Calculated properties

Compound & Space group & Functional & Volume per atom [Å3/atom] \\
\hline
Mg2Zn2STe3 & Pmm2 & PBEsol+D3(BJ) & 28 \\